Calculated properties

| Formula | Space group | Case | Theory | Mean radial displacement of the defect's first coordination shell (positive outward) [Å] | Greatest distance moved by any host atom [Å] |
|---|---|---|---|---|---|
| monoclinic ordered Ga0.5Al0.5As | P2/m | neutral As_Ga, 32-atom supercell | PBEsol | 0.098 | 0.207 |
| rhombohedral TaHfC2 | R-3m | neutral V_Hf, 28-atom supercell | PBE | 0.061 | 0.090 |